MACE-MPA-0 (machine-learned potential) gives ordered In₀.₇₅Ga₀.₂₅P [R3m] a volume of 25.3 Å³/atom.